Compound	Space group	System	Method	Remark	Quadrupole coupling eQVzz/h of ³³S [MHz]	Field-gradient asymmetry η	Net spin on the atom (in its Voronoi cell) [electrons]	Net s spin on the atom (in its PAW sphere) [electrons]	Net p spin on the atom (in its PAW sphere) [electrons]	Net d spin on the atom (in its PAW sphere) [electrons]
monoclinic hafnium oxide	P2$_{1}$/c, no. 14	sulfur replacing oxygen paired with aluminum replacing hafnium, charge 0, spin 1/2, on the O site with 3 Hf at a mean 2.08 Å, about C1 symmetry, nucleus: S with 1 Al at 2.25 Å, 1 O at 2.28 Å and 3 Hf at 2.56 to 3.02 Å, part of the defect and with the most spin	hybrid DFT (HSE06)	this charge is never the stable one	-31.6	0.29	0.477	0.017	0.299	0.008
4H-SiC	P63mc	S on C's site next to vanadium (V, which isn't a vacancy) on Si's site, 4H polytype, charge +2, spin 1/2, on the quasi-cubic site of C and the quasi-cubic site of Si, about Cs symmetry, nucleus: S with 3 Si at 2.19 to 2.20 Å and 1 V at 2.38 Å, part of the defect, 2.38 Å from the atom with the most spin	hybrid DFT (HSE06)	-	4.21	0.09	0.001	-0.002	-0.009	0.004